1. ordered In0.125Ga0.875P0.25As0.75 (Cmm2, no. 35), neutral arsenic on the gallium site (site 1 of 5), 32-atom supercell, referenced to the pure elements: r2SCAN+D4 defect formation enthalpy ΔHf 2.50 eV
2. Y6In2CO (Fm-3m, no. 225), neutral oxygen interstitial, 30-atom supercell, referenced to the pure elements: HSE (remark: doubtful: it includes the strain energy of another functional's geometry) defect formation enthalpy ΔHf -3.73 eV